[r²SCAN+rVV10] bond-switching model of amorphous SiO2 at normal density, one NH3 molecule, most stable site in a single supercell, center 2.11 Å from the nearest unperturbed host atom, shortest guest–host distance d(N–Si) = 1.90 Å, static (remark: the glass is a bond-switching model): harmonic wavenumber ν̃ of the highest-frequency guest mode in a rigid glass matrix = 3510 cm^-1, 2nd highest harmonic frequency from the guest-only partial Hessian = 3480 cm^-1, 3rd highest harmonic frequency of the guest (host atoms fixed) = 3410 cm^-1, 4th highest harmonic normal-mode frequency of the gas species with the glass network fixed = 1610 cm^-1, 5th highest harmonic normal-mode frequency of the gas species with the glass network fixed = 1590 cm^-1, 6th highest harmonic normal-mode frequency of the gas species with the glass network fixed = 1370 cm^-1